First-principles data

Within HSE06, a nearest-neighbor N_P–H_i pair in gallium phosphide is found to have a total magnetisation (charge state +1) of 0 Bohr magnetons, a total magnetisation (charge state 0) of 1 Bohr magnetons and a total magnetisation (charge state -1) of 0 Bohr magnetons.

A nearest-neighbor B_Si–B_Si pair in sinoite (disilicon dinitride oxide) was studied in HSE06 (remark: the host may rearrange around B_Si–B_Si(0)), where its total magnetisation (charge state 0) equals 0 Bohr magnetons.

Within HSE06, a nearest-neighbor In_Zn–V_O pair in zinc oxide is found to have a total magnetisation (charge state +3) of 0 Bohr magnetons and a total magnetisation (charge state +1) of 0 Bohr magnetons.

A nearest-neighbor Mg_Sc–V_Sc pair in cubic scandium oxide was studied in HSE06 (remark: Mg_Sc–v_Sc(+1) can rearrange into a lower defect; the host may rearrange around Mg_Sc–v_Sc(+1); another spin is within 0.1 eV), where its total magnetisation (charge state +1) equals 1 Bohr magnetons.

A nearest-neighbor Nb_Hf–V_Hf pair in baddeleyite-type hafnium oxide was studied in HSE06 (remark: Nb_Hf–v_Hf(-4) may not be converged; Nb_Hf–v_Hf can rearrange into a lower defect), where its total magnetisation (charge state -4) equals 1 Bohr magnetons.

O on C's site next to Ti on Si's site in 4H-SiC (P63mc) was studied in HSE06, where its total magnetisation (charge state +2) equals 0 Bohr magnetons, its total magnetisation (charge state +1) equals 1 Bohr magnetons and its total magnetisation (charge state -1) equals 1 Bohr magnetons.

Within HSE06, interstitial O next to interstitial O in bixbyite In2O3 (Ia-3) is found to have a total magnetisation (charge state +2) of 0 Bohr magnetons, a total magnetisation (charge state +1) of 1 Bohr magnetons, a total magnetisation (charge state 0) of 0 Bohr magnetons and a total magnetisation (charge state -2) of 0 Bohr magnetons.

B on Si's site next to Bi on Si's site in diamond cubic Si (Fd-3m) was studied in HSE06, where its total magnetisation (charge state 0) equals 0 Bohr magnetons.